First-principles data

Crystal & Symmetry & Case & Method & Remark & Result & experiment \\
\hline
K5H4Br & R-3m & - & WC & doubtful & hole eff. mass (directional harmonic avg.) 1.694 m_0 & - \\
BaCaSn$_{2}$O$_{6}$ & Amm2 & - & mBJ & - & hole eff. mass (directional harmonic avg.) 1.681 m_0 & - \\
InAl$_{5}$As$_{3}$P$_{3}$ & P3m1 & -2.25% strain applied along the [11$\bar{2}$0] axis & DFT-PBEsol & doubtful: the gap is so narrow that the bands may be inverted & hole eff. mass (directional harmonic avg.) 0.272 m_0 & - \\
C$_{13}$H$_{11}$Br$_{2}$N$_{2}$Sb & Cm & (001) biaxial strain, ε = +0.8% & DFT-PBEsol & doubtful & hole eff. mass (directional harmonic avg.) 8.118 m_0 & - \\
Mo$_{3}$WO$_{12}$ & Cm & (001) biaxial strain, ε = +1% & SOGGA11 & doubtful & hole eff. mass (directional harmonic avg.) 2.044 m_0 & - \\
CuC$_{2}$N$_{3}$ (copper(I) dicyanamide) & Pnma & (001) biaxial strain, ε = -1% & DFT-r2SCAN & doubtful & hole eff. mass (directional harmonic avg.) 2.720 m_0 & - \\
beta-NaFeO2-type magnesium silicon nitride & - & under 6 GPa pressure & WC & - & hole eff. mass (directional harmonic avg.) 1.393 m_0 & - \\
CS2 & P42/mnm & - & MGGAC & doubtful & hole eff. mass (directional harmonic avg.) 1.212 m_0 & - \\
Ga$_{7}$AlTe$_{2}$Se$_{6}$ & P3m1 & uniaxially strained by +2% along [1$\bar{1}$00], zero transverse strain & AK13 & - & hole eff. mass (directional harmonic avg.) 0.670 m_0 & - \\
C$_{2}$H$_{7}$N$_{3}$O$_{2}$ & P$\bar{1}$ & under 2 GPa pressure & DFT (LDA) & - & hole eff. mass (directional harmonic avg.) 2.859 m_0 & - \\
alpha-tin(II) sulfide & Pnma & (001) biaxial strain, ε = +1.6% & DFT-PBEsol & doubtful: it relaxed to a cell whose proportions differ from the given one's by over 8% & hole eff. mass (directional harmonic avg.) 0.200 m_0; elastic strain energy 1.957 meV per atom; mean biaxial stress (tension positive) 0.830 GPa & unstrained SnS (orthorhombic, Pnma): hole mass 0.95 m_e (density-of-states) \\
As$_{2}$SO$_{2}$ & C2 & (001)-plane biaxial strain: +4.5%, cell clamped out of plane & rev-vdW-DF2 & - & hole eff. mass (directional harmonic avg.) 1.122 m_0; elastic strain energy 15.23 meV per atom; mean biaxial stress (tension positive) 2.714 GPa & - \\
Li6PO5Br & F-43m & - & DFT-HSE06 & doubtful & hole eff. mass (directional harmonic avg.) 2.473 m_0 & - \\
CAtN & R3m & - & r²SCAN+D3(BJ)+SOC & - & hole eff. mass (directional harmonic avg.) 0.759 m_0 & - \\
rhombohedral potassium niobium oxide & R3m & - & DFT (LDA) & doubtful & hole eff. mass (directional harmonic avg.) 1.369 m_0 & - \\
Tl3WO3F3 & R3 & at 4 GPa & DFT-r2SCAN & - & hole eff. mass (directional harmonic avg.) 1.921 m_0 & - \\
Tl2AuI3Br2 & P-1 & - & DFT (LDA) & doubtful: the gap is so narrow that the bands may be inverted & hole eff. mass (directional harmonic avg.) 0.210 m_0 & - \\
Pb$_{2}$Zn$_{2}$SSe$_{3}$ & R3m & - & optB88-vdW & - & hole eff. mass (directional harmonic avg.) 0.586 m_0 & - \\
AuAlSnSe$_{4}$ & I$\bar{4}$ & - & DFT-PBEsol & - & hole eff. mass (directional harmonic avg.) 0.200 m_0; median optical excitation energy 3.320 eV & - \\
LiBGeS4 & I-4 & - & WC & - & hole eff. mass (directional harmonic avg.) 0.686 m_0 & - \\
Ga2Se2Te & I41md & -0.75% biaxial strain in the (001) plane & r²SCAN+D3(BJ) & - & hole eff. mass (directional harmonic avg.) 0.483 m_0 & - \\
Y$_{2}$Se$_{3}$ (yttrium sesquiselenide) & Ia$\bar{3}$ & - & DFT-r2SCAN & - & hole eff. mass (directional harmonic avg.) 0.651 m_0 & - \\
CFN & Imm2 & under 1 GPa pressure & r²SCAN+D3(BJ) & doubtful & hole eff. mass (directional harmonic avg.) 3.080 m_0 & - \\
InGaSSe & Pmn2$_{1}$ & (001) biaxial strain, ε = +2% & GLLB-SC & doubtful & hole eff. mass (directional harmonic avg.) 0.563 m_0 & - \\